Simulation summary

- homogeneous gas-phase silylation step Rh(CH2CHCH2)3 + SiH2Cl2 → Rh(CH2CHCH2)2(SiHCl2) + CH3CHCH2: ωB97X-D3(BJ) activation entropy at 298 K and 1 bar (from separated reactants, singlet path) -172.3 J/(mol K), zero-point contribution to the activation enthalpy (from separated reactants, singlet path) 0.4 kJ/mol
- gas-phase activation of CH3OH by Ru(tmm)(CO)2 leading to the oxidative addition product RuH(CH3O)(tmm)(CO)2, tmm: trimethylenemethane: ωB97X-D3(BJ) activation entropy at 298 K and 1 bar (from separated reactants, singlet path) -172.1 J/(mol K), zero-point contribution to the activation enthalpy (from separated reactants, singlet path) -7.3 kJ/mol
- the gas-phase protolysis SiHCl3 + CH3OH → SiHCl2OCH3 + HCl: ωB97X-D3(BJ) activation entropy at 298 K and 1 bar (from separated reactants, singlet path) -162.0 J/(mol K), zero-point contribution to the activation enthalpy (from separated reactants, singlet path) -0.1 kJ/mol
- the gas-phase oxidative addition Ir(acac)(CO) + NH3 → IrH(acac)(NH2)(CO), acac: acetylacetonate: ωB97X-D3(BJ) activation entropy at 298 K and 1 bar (from separated reactants, singlet path) -152.2 J/(mol K), zero-point contribution to the activation enthalpy (from separated reactants, singlet path) -2.2 kJ/mol
- bimolecular gas-phase abstraction step O + SiH(CH3)3 → Si(CH3)3 + OH: ωB97X-D3(BJ) activation entropy at 298 K and 1 bar (from separated reactants, triplet path) -97.9 J/(mol K), zero-point contribution to the activation enthalpy (from separated reactants, triplet path) -7.2 kJ/mol
- gas-phase insertion reaction of SiCl2 with TiCl4 giving Ti(SiCl3)Cl3: ωB97X-D3(BJ) activation entropy at 298 K and 1 bar (from separated reactants, singlet path) -146.5 J/(mol K), zero-point contribution to the activation enthalpy (from separated reactants, singlet path) 1.5 kJ/mol
- homogeneous gas-phase silylation step TiCl4 + Si2H6 → Ti(SiH3)Cl3 + SiH3Cl: ωB97X-D3(BJ) activation entropy at 298 K and 1 bar (from separated reactants, singlet path) -158.0 J/(mol K), zero-point contribution to the activation enthalpy (from separated reactants, singlet path) 6.6 kJ/mol
- bimolecular gas-phase abstraction step H + AlCl3 → AlCl2 + HCl: ωB97X-D3(BJ) activation entropy at 298 K and 1 bar (from separated reactants, doublet path) -80.2 J/(mol K), zero-point contribution to the activation enthalpy (from separated reactants, doublet path) 10.1 kJ/mol
- gas-phase reaction CoCp(CO) + Si(OH)(OSiH3)3 → CoH(OSi(OSiH3)3)Cp(CO), second reactant: a molecular model of a lone silanol; surface modeled: silica: ωB97X-D3(BJ) activation entropy at 298 K and 1 bar (from separated reactants, singlet path) -233.6 J/(mol K), zero-point contribution to the activation enthalpy (from separated reactants, singlet path) -1.3 kJ/mol
- the gas-phase abstraction Ru(EtCp)2 + H → Ru(cyclo[C(CH2CH2)CHCHCHCH])(EtCp) + H2: ωB97X-D3(BJ) activation entropy at 298 K and 1 bar (from separated reactants, doublet path) -95.7 J/(mol K), zero-point contribution to the activation enthalpy (from separated reactants, doublet path) -6.5 kJ/mol
- PtCl2(CO) + CH4 → PtH(CH3)Cl2(CO) (gas phase, oxidative addition): ωB97X-D3(BJ) activation entropy at 298 K and 1 bar (from separated reactants, singlet path) -135.0 J/(mol K), zero-point contribution to the activation enthalpy (from separated reactants, singlet path) -3.1 kJ/mol
- the gas-phase abstraction Ru(CH2CHCHCH2)(PhEt) + CH3 → Ru(cyclo[C(CH2CH2)CHCHCHCHCH])(CH2CHCHCH2) + CH4, PhEt: ethylbenzene: ωB97X-D3(BJ) activation entropy at 298 K and 1 bar (from separated reactants, doublet path) -149.4 J/(mol K), zero-point contribution to the activation enthalpy (from separated reactants, doublet path) -1.7 kJ/mol
- the gas-phase reaction WF6 + Si(OH)(OSiH3)3 → W(OSi(OSiH3)3)F5 + HF, second reactant: a molecular model of a lone silanol; surface modeled: silica: ωB97X-D3(BJ) activation entropy at 298 K and 1 bar (from separated reactants, singlet path) -200.4 J/(mol K), zero-point contribution to the activation enthalpy (from separated reactants, singlet path) -0.4 kJ/mol
- the gas-phase ligand exchange Rh(CH2CHCH2)3 + Si2H6 → RhH(CH2CHCH2)2 + CH2CHCH2SiH2SiH3: ωB97X-D3(BJ) activation entropy at 298 K and 1 bar (from separated reactants, singlet path) -165.1 J/(mol K), zero-point contribution to the activation enthalpy (from separated reactants, singlet path) 3.8 kJ/mol
- gas-phase oxidative addition IrCp(CO) + H2 → IrH2Cp(CO): ωB97X-D3(BJ) activation entropy at 298 K and 1 bar (from separated reactants, triplet path) -100.0 J/(mol K), zero-point contribution to the activation enthalpy (from separated reactants, triplet path) 2.1 kJ/mol
- gas-phase reaction Si(CH3)2(N(CH3)2)2 + SiCl(OSiH3)3 → SiCl(CH3)2(N(CH3)2) + Si(OSiH3)3(N(CH3)2), second reactant: a molecular model of a chloride; surface modeled: silica: ωB97X-D3(BJ) activation entropy at 298 K and 1 bar (from separated reactants, singlet path) -267.5 J/(mol K), zero-point contribution to the activation enthalpy (from separated reactants, singlet path) 14.7 kJ/mol
- gas-phase ligand exchange Cu(acac)2 + SiH2Cl2 → CuH(acac) + SiHCl2OC(CH3)(CHC(CH3)(O)), acac: acetylacetonate: ωB97X-D3(BJ) activation entropy at 298 K and 1 bar (from separated reactants, doublet path) -183.8 J/(mol K), zero-point contribution to the activation enthalpy (from separated reactants, doublet path) 5.8 kJ/mol
- the gas-phase reaction Hf(CH3)2Cp2 + cyclo[NHSiH2NHSiH2] → Hf(cyclo[NSiH2NHSiH2])(CH3)2Cp + CpH, second reactant: a molecular model of a silazane ring of two Si; surface modeled: silicon nitride: ωB97X-D3(BJ) (remark: a structure keeps a stray imaginary mode) activation entropy at 298 K and 1 bar (from separated reactants, singlet path) -180.9 J/(mol K), zero-point contribution to the activation enthalpy (from separated reactants, singlet path) -9.9 kJ/mol
- the gas-phase reaction SiCl3(CH2CH2CH3) + SiF(OH)(OSiH3)2 → SiCl2(CH2CH2CH3)(OSiF(OSiH3)2) + HCl, second reactant: a molecular model of a silanol beside a fluoride; surface modeled: silica: ωB97X-D3(BJ) activation entropy at 298 K and 1 bar (from separated reactants, singlet path) -236.9 J/(mol K), zero-point contribution to the activation enthalpy (from separated reactants, singlet path) 1.6 kJ/mol
- gas-phase reaction HfCpCl3 + Si(OH)3(Si(OH)3) → Hf(Si(OH)3)CpCl2 + SiCl(OH)3, second reactant: a molecular model of an oxygen vacancy, which is an Si-Si bond; surface modeled: silica: ωB97X-D3(BJ) (remark: another of the model's groups binds in the highest saddle, which may lie too low) activation entropy at 298 K and 1 bar (from separated reactants, singlet path) -251.1 J/(mol K), zero-point contribution to the activation enthalpy (from separated reactants, singlet path) 12.6 kJ/mol
- homogeneous gas-phase silylation step HfF4 + SiH4 → Hf(SiH3)F3 + HF: ωB97X-D3(BJ) activation entropy at 298 K and 1 bar (from separated reactants, singlet path) -118.5 J/(mol K), zero-point contribution to the activation enthalpy (from separated reactants, singlet path) -0.3 kJ/mol
- gas-phase reaction WCl5 + SiF(OH)(OSiH3)2 → W(OSiF(OSiH3)2)Cl4 + HCl, second reactant: a molecular model of a silanol beside a fluoride; surface modeled: silica: ωB97X-D3(BJ) activation entropy at 298 K and 1 bar (from separated reactants, doublet path) -220.4 J/(mol K), zero-point contribution to the activation enthalpy (from separated reactants, doublet path) -6.2 kJ/mol
- protonolysis reaction RhCl(CO)2 + (CH3)2NNH2 → Rh(CH3N(CH3)NH)(CO)2 + HCl in the gas phase: ωB97X-D3(BJ) activation entropy at 298 K and 1 bar (from separated reactants, singlet path) -201.4 J/(mol K), zero-point contribution to the activation enthalpy (from separated reactants, singlet path) 2.8 kJ/mol
- gas-phase reaction HfI4 + cyclo[OSiH2OSiH2] → Hf(OSiH2OSiH2I)I3, second reactant: a molecular model of a siloxane ring of two Si; surface modeled: silica: ωB97X-D3(BJ) activation entropy at 298 K and 1 bar (from separated reactants, singlet path) -156.8 J/(mol K), zero-point contribution to the activation enthalpy (from separated reactants, singlet path) 2.4 kJ/mol
- gas-phase protolysis CoCp2 + HCOOH → Co(HCOO)Cp + CpH: ωB97X-D3(BJ) activation entropy at 298 K and 1 bar (from separated reactants, quartet path) -132.3 J/(mol K), zero-point contribution to the activation enthalpy (from separated reactants, quartet path) -12.5 kJ/mol
- the gas-phase addition MoO2F2 + SiH2Cl2 → MoO(SiH2ClO)ClF2: ωB97X-D3(BJ) activation entropy at 298 K and 1 bar (from separated reactants, singlet path) -176.7 J/(mol K), zero-point contribution to the activation enthalpy (from separated reactants, singlet path) 4.2 kJ/mol
- gas-phase reaction HfI4 + B(OH)(OSiH3)2 → Hf(OB(OSiH3)2)I3 + HI, second reactant: a molecular model of boron's hydroxyl; surface modeled: silica: ωB97X-D3(BJ) (remark: another of the model's groups binds in the highest saddle, which may lie too low) activation entropy at 298 K and 1 bar (from separated reactants, singlet path) -182.1 J/(mol K), zero-point contribution to the activation enthalpy (from separated reactants, singlet path) -14.0 kJ/mol
- gas-phase ligand-exchange reaction Pt(CH2CHCH2)2 + Zn(C2H5)2 → Pt(CH2CHCH2)(C2H5) + Zn(CH2CHCH2)(C2H5): ωB97X-D3(BJ) activation entropy at 298 K and 1 bar (from separated reactants, singlet path) -182.5 J/(mol K), zero-point contribution to the activation enthalpy (from separated reactants, singlet path) 1.2 kJ/mol
- the gas-phase protolysis Mo(CH2CHCH2)Cp(CO)2 + N2H4 → Mo(CH2CHCH2)(NH2NH)(CO)2 + CpH: ωB97X-D3(BJ) activation entropy at 298 K and 1 bar (from separated reactants, singlet path) -175.1 J/(mol K), zero-point contribution to the activation enthalpy (from separated reactants, singlet path) -9.5 kJ/mol
- the gas-phase protolysis MoO2Cl2 + HCOOH → MoO2(HCOO)Cl + HCl: ωB97X-D3(BJ) activation entropy at 298 K and 1 bar (from separated reactants, singlet path) -170.8 J/(mol K), zero-point contribution to the activation enthalpy (from separated reactants, singlet path) -6.6 kJ/mol
- gas-phase protolysis RhCp(CO)2 + CH3OH → Rh(CH3O)(CO)2 + CpH: ωB97X-D3(BJ) activation entropy at 298 K and 1 bar (from separated reactants, singlet path) -168.4 J/(mol K), zero-point contribution to the activation enthalpy (from separated reactants, singlet path) -7.9 kJ/mol
- the gas-phase protolysis Pt(MeCp)(CH3)3 + CH3OH → Pt(CH3O)(MeCp)(CH3)2 + CH4: ωB97X-D3(BJ) activation entropy at 298 K and 1 bar (from separated reactants, singlet path) -175.3 J/(mol K), zero-point contribution to the activation enthalpy (from separated reactants, singlet path) -8.6 kJ/mol